Calculated properties

Q: What does r2SCAN give for one chlorine atom introduced into the amorphous Ti35Al15N50 structure (in one cell, at the most stable site, with nearby atoms Al 2.47, Ti 2.47, Ti 2.57, Al 2.74, N 2.79, N 2.83 Å away) (remark: a most stable site has a host atom moved to another place, and a lower one may have been missed; a learned potential made the glass)?
A: The chlorine vibrational wavenumber in the fixed host (lowest of three modes) is 216 cm^-1, the Cl vibrational frequency (host atoms fixed, middle of three modes) is 251 cm^-1 and the highest of the three Cl vibrational frequencies with host atoms fixed is 269 cm^-1.